With ωB97M-V//ωB97X-D3(BJ), we obtain for the gas-phase dissociation RhCp(N2) → RhCp + N2 (remark: not checked against measurements; a ground state's spin is unsure) a BDE(0 K) of 0.64 eV.

With ωB97M-V//PBE0-D3(BJ), we obtain for the gas-phase reaction Ga(tfac)3 → Ga(tfac)2 + tfac (tfac: trifluoroacetylacetonato) (remark: not checked against measurements) a bond dissociation enthalpy (BDE) at 298 K of 405.1 kJ mol⁻¹, a free energy change ΔG for the reaction at 298 K, 1 bar of 341 kJ mol⁻¹, a free energy change ΔG for the reaction at 500 K, 1 bar of 293 kJ mol⁻¹ and a free energy change ΔG for the reaction at 700 K, 1 bar of 246 kJ mol⁻¹.

With RPBE ΔSCF on r²SCAN+rVV10 geometries, we obtain for a Mo atom (in Cl3MoO; bonded to O and 3 Cl, and to 2 Ir of the surface) of reacted MoOCl4 (split into Cl3MoO (on Ir) and Cl (on Ir)) on adsorbate-free Ir(111) (0.98 nm⁻² coverage) (remark: not checked against measurements; other products may be lower; less sure for a transition metal in a compound) a shift in molybdenum 3d5/2 binding energy, after addition of the substrate's work function before adsorption, from that of molybdenum bonded to O and 4 Cl in MoOCl4 vapour of -5.01 eV.

With a mean-field microkinetic model on RPBE//rev-vdW-DF2 (worse than guessing on published processes), we obtain for thermally driven ALD of RuSi (pulse order: RuH2(PF3)4, SiCl4, H2) on the CsCl-type RuSi(110) surface terminated by ruthenium and silicon (doses: 10 Pa for 2 s then 100 Pa for 10 s then 100 Pa for 10 s, with 5 s purges) (remark: this model missed its lab check; growth from the precursor alone may be false; no growth of RuSi; that may be false, as this functional puts deposition too far uphill) a net GPC (Ru, 400 °C) of 0.00 atoms/nm² and a net GPC (Si, 400 °C) of 0.00 atoms/nm².

With r²SCAN-D4//ωB97X-D3(BJ), we obtain for the gas-phase dissociation WO2(OH)(OtBu) → WO(OH)(OtBu) + O (remark: not checked against measurements) a BDE(0 K) of 7.34 eV.

With RPBE//r²SCAN+rVV10, we obtain for the reaction Si2H6(g) → SiH3* + SiH3* (dissociative adsorption) at the two atoms of one dimer (bare Si and bare Si) on hydrogen-covered Si0.5Ge0.5 (001) surface with 2×1 periodicity, apart from the reaction site (slab model with a 2.46 nm² lateral cell) (remark: not checked against measurements; one random arrangement of the alloy) a pre-reaction adsorption energy, negative when bound of 0.31 eV and an overall reaction energy, from the separated reactants to the product of -1.83 eV.

Calculations on (CH3)3CNH2 adsorbed on Si-terminated hexagonal MoSi2(10-11) with optB88-vdW//rev-vdW-DF2 (remark: the same calculation in rev-vdW-DF2 missed its lab check on binding energies) yield an adsorption Gibbs free energy ΔG_ads(T, p) at T = 200 °C and p = 10 Pa, harmonic approximation of 0.10 eV, an adsorption Gibbs free energy ΔG_ads(T, p) at T = 300 °C and p = 10 Pa, harmonic approximation of 0.37 eV and an adsorption Gibbs free energy ΔG_ads(T, p) at T = 400 °C and p = 10 Pa, harmonic approximation of 0.63 eV.

With harmonic transition-state theory on RPBE//rev-vdW-DF2, we obtain for the elementary step Mo(cyclo[C(CH2)CHCHCHCHCH])(ads) → Mo(ads) + cyclo[C(CH2)CHCHCHCHCH](ads) on the Mo(110) surface a log₁₀ of the forward rate constant k_f (s⁻¹) at 200 °C of 6.3, a log₁₀ of the forward rate constant k_f (s⁻¹) at 300 °C of 7.5, a log₁₀ of the forward rate constant k_f (s⁻¹) at 400 °C of 8.3 and a lg(k_rev/s⁻¹) at 300 °C, site-normalised, unit coverages of 5.6.

Calculations on Al on In's site with added H near the interface of amorphous Al2O3 on bixbyite In2O3(001) (6.6 Å into the bixbyite In2O3 from interface 1) with HSE06 (remark: one site in one model; not checked against measurements) yield a reaction energy ΔE for passivation with a reservoir of H2 molecules and the Fermi level in the middle of the bixbyite In2O3 band gap (exothermic if ΔE < 0) of -1.72 eV.

With r²SCAN, we obtain for the 36 Ga atoms in amorphous In-Ga-Zn-O (In:Ga:Zn = 1:2:1) (quenched structure 1, no defects) (remark: not checked against measurements; a learned potential made the glass) a standard deviation of the initial-state Ga 1s core-level shift across atoms of 0.19 eV, a most negative Ga 1s core-level binding-energy shift from the average (initial-state approximation) of -0.31 eV and a largest upward shift of the Ga 1s core-level binding energy from its site-averaged value (initial-state model) of 0.42 eV.

Calculations on an O atom (bonded to 2 Ga and 1 Zn; 3.32 Å from the defect) at an O vacancy (charge 0; the missing O was bonded to 1 In and 2 Zn; nearest metals Zn at 1.6 Å, Zn at 1.7 Å, In at 1.9 Å, Zn at 3.0 Å and Zn at 3.0 Å) in amorphous In-Ga-Zn oxide (In:Ga:Zn = 1:3:6) with r²SCAN (remark: such values missed their lab check; a learned potential made the glass) yield a ¹⁷O quadrupolar coupling constant C_Q of 5.21 MHz and a η (EFG) of 0.78.

With ωB97M-V//PBE0-D3(BJ), we obtain for the gas-phase reaction [Be(OEt)2]2 → 2 Be(OEt)2 (remark: not checked against measurements) a dissociation enthalpy ΔH at 298 K of 235.7 kJ mol⁻¹, a free energy change ΔG for the reaction at 298 K, 1 bar of 169 kJ mol⁻¹, a free energy change ΔG for the reaction at 500 K, 1 bar of 123 kJ mol⁻¹ and a free energy change ΔG for the reaction at 700 K, 1 bar of 79 kJ mol⁻¹.

Calculations on an H atom (of a hydroxyl; nearest O at 0.982 and 1.93 Å; its O has Ga at 1.86 Å (which has 5 O), In at 2.14 Å (5 O)) at interstitial H (charge -1; as a hydroxyl; nearest metals Ga at 2.3 Å, In at 2.8 Å, In at 2.9 Å, In at 3.2 Å and In at 3.3 Å) in amorphous InGaZnO4 with LAK on r²SCAN geometries (remark: such values missed their lab check, which had only other elements; a learned potential made the glass; it may ionize in a larger cell; metals trap two of the electrons, and in HSE06 such forms are almost never as stable as charge +1) yield a quadrupolar coupling C_Q(²H) of 0.243 MHz and a η (EFG) of 0.08.

With r²SCAN, we obtain for fcc Cu(100) under a thin melt-quenched Al layer (layer of 26 atoms per nm², mean of 2 samples, 102 Å² surface cell) (remark: a learned potential made the layer) a d(Cu–Al), mean over bonds between added atoms and substrate of 2.58 Å.

With r²SCAN on r²SCAN+rVV10 geometries, we obtain for a C atom (bonded to 3 H and N; one of 8 alike) of intact adsorbed Hf(NMe2)4 on clean TiN(100) surface (0.86 nm⁻² coverage) a ground-state QTAIM charge of C of 0.40 e and a difference between the highest and lowest initial-state C 1s shifts of like atoms of 0.47 eV.

With HISS, we obtain for an interstitial O2 molecule in amorphous In-Ga-Zn oxide (In:Ga:Zn = 2:1:3) (at a site beside a void where it rests at charge 0 as a triplet O2 molecule, with O bonded to Zn at 2.29 Å, and O bonded to In at 2.55 Å) (remark: a learned potential made the glass; not checked against measurements, and a related check on crystals missed; one site in one model) a (0/−) charge transition level below the CBM of 1.62 eV.

Calculations on bis(ethylcyclopentadienyl)ruthenium adsorbed on a full inhibitor layer of 1,2,4-triazole (bound by triazole + NH2* → C2H2N3* + NH3; 3.4 per nm²), less one molecule per cell, on amorphous Si3N4 with 4.3 NH2 and 4.3 NH per nm² (1.16 nm² cell) with optB88-vdW//r²SCAN+rVV10 (remark: not checked against measurements; one patch of a glass that a learned potential made; the slab has a lower form) yield an adsorption energy of the intact molecule, negative when bound of -1.36 eV.

Calculations on the Ga_Si–P_Si pair in α-quartz silica (charge -1, spin 1/2, about C1 symmetry, nucleus: Ga with 4 O at 1.79 to 1.83 Å, part of the defect, 3.14 Å from the atom with the most spin) with HSE06 (remark: this charge is never the stable one; the isotropic part lacks core polarization) yield a ⁶⁹Ga A-tensor eigenvalue of least magnitude of -3.88 MHz, an intermediate-magnitude principal value of the ⁶⁹Ga hyperfine tensor of -4.42 MHz and a largest-magnitude principal value of the ⁶⁹Ga hyperfine tensor of -4.92 MHz.

With PBEsol, we obtain for the W_i defect in diamond cubic silicon (at the energy minimum of the migration path) (remark: the same calculation in r2SCAN missed its lab check) a relaxation volume of the defect with charge 0 of 1.0 Å3.

Calculations on Al/Rh-terminated RhAl(110) with adsorbed Al(CH3)2Cl with rev-vdW-DF2 (remark: this method missed its lab check on binding energies) yield an adsorption Gibbs free energy ΔG_ads(T, p) at T = 200 °C and p = 10 Pa, harmonic approximation of -0.22 eV, an adsorption Gibbs free energy ΔG_ads(T, p) at T = 300 °C and p = 10 Pa, harmonic approximation of 0.07 eV and an adsorption Gibbs free energy ΔG_ads(T, p) at T = 400 °C and p = 10 Pa, harmonic approximation of 0.34 eV.

With HSE06 on r²SCAN geometries, we obtain for an In atom (bonded to 6 O at 2.16 to 2.32 Å) in amorphous In-Ga-Zn-O (In:Ga:Zn = 3:1:1) (quenched structure 2, no defects) (remark: such values missed their lab check, which had only other elements; a learned potential made the glass; the sign means little, as η is near 1) a C_Q (e²qQ/h) of ¹¹⁵In of -156 MHz.

With optB88-vdW//rev-vdW-DF2, we obtain for bond scission in Ni(CO)4* to give Ni(CO)3* and CO* on the NiSi(111) slab terminated by Ni and Si and precovered with silicon at 5.2 atoms/nm² (slab area 1.16 × 10⁻¹⁴ cm² per cell) (remark: the same calculation in rev-vdW-DF2 missed its lab check on clean surfaces' barriers; the surface itself rearranges; an adsorbed state may be short-lived; the barrier may be far too high, as the top wasn't joined to the reactant; no saddle, as the path falls straight to the products) a maximum energy along the proposed reaction path, relative to the adsorbed reactant of 0.18 eV.

With transition-state theory with Eckart tunneling on ωB97M-V//ωB97X-D3(BJ), we obtain for the reaction of MoO2F2 with SiHCl3 to form MoO2(SiCl3)F and HF in the gas phase (remark: not checked against measurements) a log₁₀ of the rate coefficient in cm³ molecule⁻¹ s⁻¹ at 100 °C in the high-pressure limit of -40.7, a log₁₀ of the rate coefficient in cm³ molecule⁻¹ s⁻¹ at 200 °C in the high-pressure limit of -35.2, a log₁₀ of the rate coefficient in cm³ molecule⁻¹ s⁻¹ at 300 °C in the high-pressure limit of -31.6 and a log₁₀ of the rate coefficient in cm³ molecule⁻¹ s⁻¹ at 400 °C in the high-pressure limit of -29.0.

Calculations on Cu on Hf's site in monoclinic HfO2 in P21/c (charge +1, spin 1, about C1 symmetry) with HSE06 (remark: a lower, rearranged state exists; the ground state is unsure) yield a spin population summed over all Cu atoms of 0.00 electrons, a spin population summed over all Hf atoms of -0.05 electrons and a spin population summed over all O atoms of 2.05 electrons.

Calculations on the aqueous equilibrium [MnO3(OH)] ⇌ [MnO4]⁻ + H⁺ with LC-ωPBE-D3(BJ)/SMD//B3LYP-D4 with no outer waters and a literature proton hydration energy (remark: the same calculation in ωB97M-V/SMD missed its lab check; the method's mean absolute error on like measurements is 4.1 log units) yield a dissociation constant (pKa, 25 °C) of -5.3.

With ωB97X-D3(BJ), we obtain for the abstraction reaction SiH2Cl2 + CF3 → SiHCl2 + CHF3 in the gas phase a Si–H bond distance (reacting bond, first reactant) of 1.47 Å, a BO_Mayer(Si–H) of the reacting bond in reactant 1 of 0.94 and a q(Si) (Hirshfeld, reactant 1) of 0.35 e.

With r²SCAN on r²SCAN+rVV10 geometries, we obtain for 2H-WS2 (P63/mmc) with Br on 6.25% of the S sites (2.3×10²¹ cm⁻³) (bulk layered crystal, periodic array of neutral dopants, at the undoped r2SCAN+rVV10 lattice, no spin-orbit coupling) (remark: not checked against measurements) a rigid-band Fermi level above the CBM of the pristine host at the same electron density of 0.272 eV and a N(E_F) of the undoped host with rigid bands filled to the same electron concentration of 1.6e+22 per eV per cm³.

With r²SCAN+rVV10, we obtain for tetragonal (P42/nmc) HfO2 with Al on 6.25% of the cation sites and compensating vacancies on 1.56% of the O sites (clamped to the polar phase's (111) plane at +3% biaxial strain, in its own lowest orientation, one quasi-random Hf30Al2O63 cell) (remark: the tetragonal cell is distorted, and is tetragonal only on average) an average Bader charge of Al of 2.58 e, an average Bader charge of Hf of 2.73 e and an average Bader charge of O of -1.38 e.

Calculations on the N_O–V_La pair in hexagonal lanthanum oxide in P-3m1 (O site (4 × La, 2.37–2.45 Å), q = +2) with r²SCAN (remark: such values missed their lab check, which had only other elements) yield an initial-state La 3d core-level binding energy shift relative to the pristine crystal for an atom 4.7 Å from the defect center of 0.32 eV.

With harmonic transition-state theory on r²SCAN+rVV10//rev-vdW-DF2, we obtain for the surface reaction Mo(NH2)(CO)5(ads) → Mo(CO)5(ads) + NH2(ads) on Mo/N-terminated β-Mo2N(001) (remark: the same calculation in rev-vdW-DF2 missed its lab check on barriers) a log₁₀ of the forward rate constant k_f (s⁻¹) at 200 °C of 1.4, a log₁₀ of the forward rate constant k_f (s⁻¹) at 300 °C of 3.6, a log₁₀ of the forward rate constant k_f (s⁻¹) at 400 °C of 5.2 and a lg(k_rev/s⁻¹) at 300 °C, site-normalised, unit coverages of -8.7.

With harmonic transition-state theory on r²SCAN+rVV10//rev-vdW-DF2, we obtain for decomposition of adsorbed CHC(CH)O to adsorbed CHCO and adsorbed CH on the Ru(10-15) surface (remark: the same calculation in rev-vdW-DF2 missed its lab check on barriers) a log₁₀ of the forward rate constant k_f (s⁻¹) at 200 °C of 3.3, a log₁₀ of the forward rate constant k_f (s⁻¹) at 300 °C of 5.1, a log₁₀ of the forward rate constant k_f (s⁻¹) at 400 °C of 6.3 and a lg(k_rev/s⁻¹) at 300 °C, site-normalised, unit coverages of -1.8.

With rev-vdW-DF2, we obtain for surface decomposition of COOH* to CO2* + H* on the Si termination of CoSi2(111) a transition-state O–H bond length for the bond being broken of 1.40 Å, a magnitude of the imaginary vibrational wavenumber at the saddle point, slab kept rigid of 1328 cm^-1, a q_ads(TS), net Bader charge of -1.14 e and a ZPE correction to E_a,fwd of -0.19 eV.